First-principles data

r²SCAN molecular dynamics run on H-terminated Si(100)-(2×1) (one H per dimer atom) after addition of 1.7 HCl per nm², recoil ejection of Cl from the surface, PKA: outermost Cl with 1 Cl–Si bond to the surface, E_PKA = 4.899 eV, direction: outward normal, cell: 1.18 nm², temperature: 0 K, one trajectory finished: ΔPE at 10.28 fs = 0.91 eV, ΔPE at 22.79 fs = 2.08 eV, ΔPE at 38.19 fs = 3.09 eV, ΔPE at 55.79 fs = 3.75 eV, ΔPE at 79.99 fs = 4.02 eV, ΔPE at 108.59 fs = 4.08 eV